Q: What does DFT (r2SCAN) give for ScGa2Al2N5 (R3m) ((0001) in-plane biaxial strain of +1%, no out-of-plane cell relaxation)?
A: The strain energy is 3.265 meV per atom and the mean biaxial stress (tension positive) is 4.422 GPa.

Q: What does DFT (PBEsol) give for HgZn5Te6 (C222)?
A: The me* is 0.06 m_0.